Computed values

Task: estimate the r²SCAN+U+rVV10 result for RbMn(OH)4 [P-1, No. 2].
Answer: density 3.09 g/cm³

Task: estimate the HSE06 result for AgP4I [P-1, No. 2].
Answer: calculated band gap 1.05 eV

Q: What does r²SCAN+U give for AgFeOF2 [P63/mmc, No. 194]?
A: The magnetic moment is 0.00 μB per atom.

Q: What does r2SCAN give for B2SO6 [C2, No. 5]?
A: The density is 3.02 g/cm³, the energy above competing phases is 74 meV/atom and the cohesive energy is 5.48 eV/atom.